Computed values

Within DFT-PBEsol, a neutral missing Na atom (site 2 of 2) in sodium molybdenum chloride Na3MoCl6 [P-31c] (40-atom cell, from the pure elements) is found to have a defect formation energy of 2.74 eV.

Within DFT-r2SCAN, a neutral B interstitial in Mg12PdIn3 [P4/mmm] (32-atom cell, from the pure elements) is found to have a defect formation energy of 1.36 eV.

Neutral antisite Mn on the Mg sublattice (next to 1 Bi, 10 Mg and 1 Mn) in Mg14MnBi intermetallic [P-6m2] (32-atom cell, from the pure elements) was studied in DFT-PBEsol, where its defect formation energy equals 1.03 eV.

A neutral N vacancy (site 1 of 6) in YSc4InN6 [P3m1] (36-atom cell, from the pure elements) was studied in DFT-HSE06 (remark: doubtful: it includes the strain energy of another functional's geometry), where its defect formation energy equals 3.71 eV.

Within DFT-HSE06, a neutral Ti vacancy in Ti2RuAl3 [P63/mmc] (36-atom cell, from the pure elements) (remark: doubtful: it includes the strain energy of another functional's geometry) is found to have a defect formation energy of 2.45 eV.

A neutral missing Li atom (site 2 of 2) in lithium magnesium iridium oxide Li2MgIrO4 [P2/m] (32-atom cell, from the pure elements) was studied in DFT-PBEsol (remark: doubtful), where its defect formation energy equals 3.47 eV.

Within MACE-MPA-0 (machine-learned potential), neutral H at an interstitial site in D019 Mg3Y (24-atom cell, Mg-rich) is found to have a defect formation energy of -0.47 eV.

Within r²SCAN+SOC, neutral H at an interstitial site in LaScCu4 intermetallic [P6/mmm] (24-atom cell, from the pure elements) (remark: doubtful: it includes the strain energy of another functional's geometry) is found to have a defect formation energy of -0.34 eV.

Neutral antisite Ga on the In sublattice (site 1 of 4) in In4Ga2N5As [P1] (24-atom cell, from the pure elements) was studied in MACE-MPA-0 (machine-learned potential), where its defect formation energy equals -0.84 eV.

Within vdW-DF-C09, neutral antisite Nb on the Ta sublattice (site 2 of 2) in tantalum niobium phosphide TaNb2P3 [Cm] (48-atom cell, from the pure elements) (remark: doubtful: it includes the strain energy of another functional's geometry) is found to have a defect formation energy of -0.16 eV.

Within DFT-r2SCAN, neutral antisite Cu on the Ni sublattice in nickel copper sulfide Ni3Cu3S8 [R-3m] (28-atom cell, from the pure elements) is found to have a defect formation energy of 1.10 eV.

Neutral H at an interstitial site in Ag6ZnGa intermetallic [P4/mmm] (32-atom cell, from the pure elements) was studied in DFT-PBEsol, where its defect formation energy equals 0.66 eV.

Neutral interstitial B in UBC [Cmcm] (24-atom cell, from the pure elements) was studied in PET-MAD-S 1.6 (machine-learned potential), where its defect formation energy equals 1.51 eV.

Within DFT-PBEsol, a neutral O interstitial in CaSb3 [C2/m] (32-atom cell, Sb-rich) is found to have a defect formation energy of -2.28 eV.

Within DFT-PBEsol, a neutral missing Al atom in La5Ga4Al intermetallic [P4/mmm] (40-atom cell, from the pure elements) is found to have a defect formation energy of 1.13 eV.

Within MACE-MPA-0 (machine-learned potential), a neutral missing O atom (site 1 of 3) in magnesium zinc oxide Mg2ZnO3 [Ama2] (24-atom cell, from the pure elements) is found to have a defect formation energy of 4.95 eV.